the IrO2/o-Hf0.5Zr0.5O2/IrO2 stack in short circuit ((001)-oriented Pca2_1 film, O-terminated (100) electrodes) (8 cation planes thick, ordered alloy, rutile IrO2 strained to fit the film, abrupt single-domain model, polarization counted from cubic fluorite, with 1/2 N added for each outermost cation at its top interface, at the top electrode) was studied in TASK on r2SCAN+rVV10 geometries (remark: the same calculation in r2SCAN+rVV10 missed its lab check; an electrode reconstructed; includes any change in the interface's bonding), where its change in the electron barrier on polarization switching (pointing away from the electrode minus toward it) equals 0.26 eV.
NO adsorbate on the clean (100) surface of copper (0.99 intact molecules per nm²) was studied in r2SCAN+rVV10 (remark: this method missed its lab check), where its adsorption energy (negative if bound) equals -1.52 eV.
Within G0W0@ωB97X-D3(BJ)//ωB97X-D3(BJ), gaseous Me2SO (name: dimethyl sulfoxide) is found to have a binding energy of occupied level 1 (counted from the highest, with levels of like energy grouped) of 9.2 eV, a binding energy of occupied level 2 (counted from the highest, with levels of like energy grouped) of 10.4 eV, a binding energy of occupied level 3 (counted from the highest, with levels of like energy grouped) of 12.9 eV, a binding energy of occupied level 4 (counted from the highest, with levels of like energy grouped) of 13.9 eV, a binding energy of occupied level 5 (counted from the highest, with levels of like energy grouped) of 14.1 eV and a binding energy of occupied level 6 (counted from the highest, with levels of like energy grouped) of 15.0 eV.
the reaction HfCp2Cl* → HfCp2* + Cl* on Hf/N-terminated HfN(100) was studied in optB88-vdW//rev-vdW-DF2 (remark: the same calculation in rev-vdW-DF2 missed its lab check), where its activation barrier from the adsorbed reactant equals 0.49 eV.
CdS:I (wurtzite, P6₃mc) with I replacing 1.39% of the S atoms (2.8×10²⁰ cm⁻³) (periodically repeated neutral impurity, at the pure host's r2SCAN+rVV10 lattice constants, SOC not included) was studied in DFT (r2SCAN) (remark: the same calculation in HSE06 missed its lab check), where its calculated change in the band gap (undoped host with as many electrons in jellium) equals -0.008 eV, its rise of the absorption edge (undoped host with as many electrons in jellium) equals 0.762 eV, its optical effective mass (undoped host with as many electrons in jellium) equals 0.304 m_e and its unscreened plasma energy (undoped host with as many electrons in jellium) equals 1.12 eV.
B_Be–F_O in bromellite (BeO) (lowest-energy structure taken separately for each charge) was studied in DD-r2SCAN (remark: not checked against measurements), where its lowest principal value of the elastic dipole (positive if it expands the crystal) (charge +1, Fermi level at the valence band top) equals -1.9 eV, its middle principal value of the elastic dipole (positive if it expands the crystal) (charge +1, Fermi level at the valence band top) equals 1.9 eV and its highest principal value of the elastic dipole (positive if it expands the crystal) (charge +1, Fermi level at the valence band top) equals 12.6 eV.
One He atom in amorphous SiOₓ with x = 1.5 (modelled as Si44O66) (at one cell's bottleneck, in a ring of 7 Si and 6 O atoms, centred 2.16 Å from the nearest atom of the undisturbed glass, closest contact He to O 2.34 Å) was studied in r2SCAN+rVV10 (remark: not checked against measurements; the glass is a bond-switching model), where its barrier to permeation (highest point of the easiest path through the glass, relative to the free gas) equals 0.31 eV, its barrier to diffusion (highest point of the easiest path through the glass, relative to the lowest site) equals 0.35 eV and its zero-point correction to the barrier to permeation equals 0.05 eV.
Within rev-vdW-DF2, the band of the Ga-O stretch of OH bonded to Ga (one mode per cell) at the reacting site after the step O-AlCl2* + H2O → O-AlCl(OH)* + HCl (earlier: AlCl3 monomer binds at O-H and loses Cl as HCl) on amorphous InGaZnO4 with 6.9 OH/nm² (cell area 1.2 nm²) (remark: one small patch, and a learned potential made the glass; the product may have lower forms) is found to have a mean length of the stretching bonds of 1.845 Å.
Within RPBE, a single Pd adatom at a close-packed step of Ir(100) (remark: the same calculation in r2SCAN+rVV10 missed its lab check on metal adatoms) is found to have an adsorption energy at the step's foot, from the free atom (negative if bound) of -3.694 eV.
Within dielectric-dependent range-separated hybrid r2SCAN, a vacancy of S in unsupported monolayer SnS in the puckered phase (remark: a charge is only barely stable; such values missed their lab check) is found to have a transition level above valence band (+1/0) of 1.24 eV, a transition level below conduction band (+1/0) of 1.84 eV and a transition level relative to the vacuum level (+1/0) of -4.43 eV.
One triplet O2 molecule in Sc2O3 in the amorphous state (site of lowest insertion energy in one supercell, nearest atom of the unperturbed glass 2.02 Å from its center, tightest contact O–O 2.40 Å, thermal motion neglected) was studied in r2SCAN+rVV10 (remark: a learned potential made the glass; bonds of the glass change; the search can miss sites where the gas takes an electron or reacts), where its harmonic wavenumber of the guest with the glass held still (highest mode) equals 1390 cm-1, its harmonic wavenumber of the guest with the glass held still (2nd highest mode) equals 290 cm-1, its harmonic wavenumber of the guest with the glass held still (3rd highest mode) equals 230 cm-1, its harmonic wavenumber of the guest with the glass held still (4th highest mode) equals 220 cm-1, its harmonic wavenumber of the guest with the glass held still (5th highest mode) equals 170 cm-1 and its harmonic wavenumber of the guest with the glass held still (6th highest mode) equals 140 cm-1.
Al_In–Mo_In in cubic In2O3 (charge +2, spin 1/2, on the In site with 6 O at a mean 2.18 Å and the In site with 6 O at a mean 2.19 Å, about C1 symmetry, nucleus: Al with 5 O at 1.83 to 1.97 Å, part of the defect, 3.53 Å from the atom with the most spin) was studied in hybrid DFT (HSE06) (remark: rough, as it's sensitive to the k-mesh; the isotropic part lacks core polarization), where its principal ²⁷Al hyperfine value (smallest in size) equals 3.29 MHz, its principal ²⁷Al hyperfine value (middle in size) equals 3.35 MHz and its principal ²⁷Al hyperfine value (largest in size) equals 4.99 MHz.
Within rev-vdW-DF2, the atomic H adsorbate on the Al-terminated NiAl (100) facet (least strongly bound atom of the H adlayer (10.6 nm⁻², 7 per cell), lowest-energy site, other adatoms remaining on the surface) is found to have a largest displacement of a host atom (in the cell, from all its H atoms together) of 0.19 Å and a strain energy of the host lattice (in the cell, from all its H atoms together) of 0.24 eV.
A Zn atom (bonded to 4 O; 3.75 Å from the defect) at an O vacancy (charge 0; the missing O was bonded to 3 In; nearest metals In at 1.3 Å, In at 1.7 Å, In at 3.4 Å, Zn at 3.5 Å and In at 3.5 Å) in amorphous oxide of In and Zn in the atomic ratio 2:1 was studied in DFT (r2SCAN) (remark: such values missed their lab check; a learned potential made the glass; the structure isn't a minimum in HSE06; it may ionize in a larger cell; includes a lasting rearrangement of the glass), where its quadrupole coupling C_Q of ⁶⁷Zn equals 22.4 MHz and its field-gradient asymmetry η equals 0.77.
Within DD-PBE0 on HSE06 geometries, Cr on Si's site in Si2N2O (space group Cmc21) (charge -2, spin 2, about C1 symmetry, nucleus: Si with 1 O at 1.64 Å and 3 N at 1.65 to 1.74 Å, 2.97 Å from the atom with the most spin) (remark: the isotropic part lacks core polarization) is found to have an isotropic ²⁹Si hyperfine coupling a of -4.84 MHz and an axial ²⁹Si hyperfine coupling b (A∥ = a + 2b) of -0.51 MHz.
Within TASK on r2SCAN geometries, BP:Ge (F-43m, [Ge] = 1.3×10²¹ cm⁻³, 3.12% of the B sublattice) (periodically repeated neutral dopants, lattice constants fixed at the undoped r2SCAN values, no SOC) (remark: the same calculation in HSE06 missed its lab check) is found to have an optical effective mass (undoped host with as many electrons in rigid bands) of 0.387 m_e and a unscreened plasma energy (undoped host with as many electrons in rigid bands) of 2.19 eV.
Within optB88-vdW//rev-vdW-DF2, the SiH3–H bond-breaking step SiH4* → SiH3* + H* on Si-terminated CoSi2(111) with 6.3 CH2CHCH2 nm⁻² preadsorbed (surface cell area 1.12 nm²) (remark: not checked against measurements; the surface itself rearranges; the layer rearranges into a higher form than its reference, and a lower one may exist; the search may have missed a lower arrangement of the layer) is found to have a reaction energy (each species adsorbed separately) of 0.41 eV.
Within r2SCAN-D4/SMD//B3LYP-D4, the aqueous cleavage of the Si-O bond of Si-OH at a corner of the cube Si8O12, whose other corners bear H (a cluster model of SiO2) by HF2⁻ (with 3 extra explicit water molecules and 1 M etchant, via an associative route) (remark: this method missed its lab check) is found to have a Gibbs energy barrier at 25 °C (largest rise from the reactants or any minimum reached first) of 51.9 kJ/mol and a log10 of the Eyring rate per bond in s⁻¹ (25 °C, 1 mol/L of etchant) of 3.7.
Within r2SCAN ΔSCF on r2SCAN+rVV10 geometries, an F atom (bonded to Xe, and to Hf of the surface) of intact adsorbed XeF2 on amorphous HfO2 with 6.7 F atoms/nm² (θ = 0.84 nm⁻²) (remark: its lab check passed, but had no case like this; one small patch, and a learned potential made the glass; the surface is metastable, as it has a lower form; at best metastable, as a reacted form is lower; less sure, as electrons probably drifted into a level that the hole pulls down) is found to have a core-level F 1s binding energy (from the vacuum level of the adsorbate-free surface, calibrated to one measured line) of 691.72 eV.
Within r2SCAN+rVV10, the reaction Ga-O-H* + SiH(NMe2)3 → Ga-O-SiH(NMe2)2* + HNMe2 (next cycle's ligand exchange; following O-H* + GaMe3 → O-GaMe2* + CH4 and then O-GaMe2* + H2O → O-GaMe(OH)* + CH4 and then O-GaMe(OH)* + H2O → O-Ga(OH)2* + CH4; the grafted Ga is bonded to one O and one OH of the surface) on α-cristobalite SiO2(101) surface with 4.9 single silanol groups/nm² (1.63 nm² supercell) (remark: the starting surface has a lower form) is found to have a length of the new Si-O bond in the product of 1.63 Å.
B_Ga–v_Ga in GaAs (charge 0, spin 3/2, about Cs symmetry, nucleus: As with 4 Ga at 2.45 to 2.47 Å, 8.35 Å from the atom with the most spin) was studied in DD-PBE0 on HSE06 geometries (remark: the ground state is unsure; the isotropic part lacks core polarization), where its isotropic ⁷⁵As hyperfine coupling a equals 8.90 MHz and its axial ⁷⁵As hyperfine coupling b (A∥ = a + 2b) equals 5.37 MHz.
An O atom (bonded to 2 Ga and 1 Zn; 3.44 Å from the defect) at interstitial H (charge -1; as H on metal; nearest metals Ga at 1.5 Å, Zn at 2.2 Å, Ga at 2.7 Å, Ga at 3.2 Å and Zn at 3.7 Å) in amorphous Ga-Zn oxide (Ga:Zn = 2:1) was studied in LAK on r2SCAN geometries (remark: such values missed their lab check; a learned potential made the glass; usually not the lowest form at this charge), where its quadrupole coupling C_Q of ¹⁷O equals 5.03 MHz.
a bilayer of H-WSTe (S-W-Te from the bottom) on H-WSTe (Te-W-S from the bottom) in AbA BaB stacking (sites lettered from the bottom, anions in capitals) was studied in optB86b-vdW (remark: not checked against measurements), where its valence band maximum relative to the vacuum above equals -3.841 eV and its conduction band minimum relative to the vacuum above equals -3.294 eV.
A hydroxyl's O at interstitial H (charge +1) in amorphous In-Ga oxide (In:Ga = 2:1) was studied in r2SCAN with half a core hole (remark: such values missed their lab check; a learned potential made the glass; some sites include a lasting rearrangement of the glass), where its shift of the onset of the O K-edge absorption (relative to the same atom without the defect, mean over 33 sites) equals 1.86 eV, its shift of the onset of the O K-edge absorption (relative to the same atom without the defect, lowest of 33 sites) equals 1.37 eV, its shift of the onset of the O K-edge absorption (relative to the same atom without the defect, highest of 33 sites) equals 2.47 eV, its scatter (1σ) of the shift of the onset of the O K-edge absorption (over 33 sites) equals 0.31 eV, its shift of the onset of the O K-edge absorption (relative to the same atom without the defect, mean over the 7 sites where it's bonded to 2 In) equals 1.57 eV and its shift of the onset of the O K-edge absorption (relative to the same atom without the defect, mean over the 4 sites where it's bonded to 2 In and 1 Ga) equals 2.16 eV.
Within DFT (r2SCAN), magnesium and vanadium co-doped AlN, rocksalt phase, at 25% and 12.5% of the cation sites, respectively (relaxed lattice parameters and positions (zero stress), one Al30Mg12V6N48 SQS, no configurational averaging) (remark: the same calculation in r2SCAN+rVV10 missed its lab check) is found to have an energy relative to the wurtzite phase of 162.7 meV per formula unit.
a shorted capacitor of polar (Pca21) HfO2 (111) between Ru(0001) electrodes (6 cation planes thick, hcp Ru strained to fit the film, abrupt single-domain model, polarization counted from cubic fluorite, with 1/2 O added and 1/2 H added for each outermost cation at its top interface, polarized toward the top interface) was studied in PBEsol on r2SCAN+rVV10 geometries (remark: the same calculation in HSE06 missed its lab check), where its electron barrier (interface that the polarization points away from) equals 1.87 eV, its electron barrier (interface that the polarization points toward) equals 2.05 eV, its hole barrier (interface that the polarization points away from) equals 2.52 eV and its hole barrier (interface that the polarization points toward) equals 2.34 eV.
Within PBEsol on HSE06 geometries, the Pt_Si defect in 4H-SiC (4H polytype, charge 0, spin 1, on the hexagonal site of Si, about Cs symmetry, nucleus: Si with 4 C at 1.85 to 1.89 Å, 3.13 Å from the atom with the most spin, mean of 2 alike) (remark: the ground state is unsure) is found to have a net spin on the atom (in its Voronoi cell) of 0.030 electrons.
Within DD-RSH-CAM, Er on Zr's site in HfZrO4 (space group Cmmm) (remark: a lower state may be missing; the carriers may be the host's own; a charge may not be stable; this method missed its lab check; 4f levels left out) is found to have a transition level above valence band (+1/0) of 1.02 eV.
Within TASK on r2SCAN+rVV10 geometries, the short-circuited Rh/o-Hf0.5Zr0.5O2/Rh heterostructure (polar Pca2_1 phase, all layers (111)-oriented) (6 cation planes thick, ordered alloy, fcc Rh strained to fit the film, abrupt single-domain model, polarization counted from cubic fluorite, with 1/2 H added for each outermost cation at its top interface, polarized away from the top interface) (remark: not checked against measurements) is found to have a shift of the top interface's electron barrier from the stoichiometric interface's of 0.12 eV.
Within RPBE ΔSCF on r2SCAN+rVV10 geometries, a surface Pt atom (bonded to 9 Pt, and to C of the adsorbate; 0.2 Å above the adsorbate-free surface's top heavy atom) beside intact adsorbed pyridine on bare Pt(111) (coverage 0.94 per nm²) (remark: its lab check passed, but had no case like this) is found to have a core-level Pt 4f7/2 binding energy (from the Fermi level, calibrated to one measured line) of 71.25 eV and a core-level Pt 4f7/2 binding-energy shift (relative to the substrate's own line) of 0.19 eV.
gaseous SiCl2(NiPr2) (name: dichloro(diisopropylamido)silicon) was studied in binary-encounter-Bethe (BEB) theory on Hartree-Fock orbitals with an ωB97M-V threshold (remark: this method missed its lab check), where its peak total electron-impact ionization cross section equals 26.1 Å².
Within hybrid DFT (HSE06), Si_La–Y_La in A-type La2O3 (charge 0, spin 1/2, about Cs symmetry, nucleus: Si with 4 O at 1.64 to 1.68 Å, 1 Y at 3.19 Å and 2 La at 3.24 Å, part of the defect, 3.19 Å from the atom with the most spin) (remark: this charge is never the stable one) is found to have a net spin on the atom (in its Voronoi cell) of 0.004 electrons, a net s spin on the atom (in its PAW sphere) of 0.002 electrons, a net p spin on the atom (in its PAW sphere) of 0.001 electrons and a net d spin on the atom (in its PAW sphere) of 0.001 electrons.